Task: estimate the PBEsol result for a single Ag adatom on a free monolayer of MoS2, with one top S in 16 missing (unreacted with the surface) (remark: the same calculation in r2SCAN+rVV10 missed its lab check).
Answer: binding energy relative to the free atom (positive = bound) 2.57 eV

Q: What does r2SCAN+rVV10 give for a single Ta adatom on Si(100)-(2×1):H (1 H per Si dimer atom) (including any reaction with the surface) (remark: this method missed its lab check; it reacts with the surface, and a lower structure may well be missing)?
A: The binding energy relative to the free atom (positive = bound) is 4.92 eV.

Q: What does RPBE give for a single Rh adatom on bare Ti-terminated TiN(111) (unreacted with the surface) (remark: the same calculation in r2SCAN+rVV10 missed its lab check; the program warned about an electronic state; the slab's magnetism may be an artefact)?
A: The binding energy relative to the free atom (positive = bound) is 5.75 eV.

Q: What does HSE06+D3(BJ)//r2SCAN+rVV10 give for an isolated Ti atom on a single WSe₂ layer (unreacted with the surface) (remark: the same calculation in r2SCAN+rVV10 missed its lab check)?
A: The binding energy relative to the free atom (positive = bound) is 1.54 eV.

Q: What does r2SCAN+rVV10 give for a single Ag adatom on α-cristobalite SiO2(101) with 4.9 F per nm² (unreacted with the surface) (remark: this method missed its lab check)?
A: The binding energy relative to the free atom (positive = bound) is 0.24 eV.

Q: What does r2SCAN+rVV10 give for a single Sn adatom on bare cubic TaN(100), distorted (unreacted with the surface) (remark: this method missed its lab check; the slab's magnetism may be an artefact; a soft, vacancy-free slab, unlike the real crystal)?
A: The binding energy relative to the free atom (positive = bound) is 3.55 eV.

Task: estimate the PBEsol result for a single Sn adatom on Ru(0001), with a quarter layer of O in hcp hollows (2×2) (unreacted with the surface) (remark: the same calculation in r2SCAN+rVV10 missed its lab check; the program warned about an electronic state).
Answer: binding energy relative to the free atom (positive = bound) 4.38 eV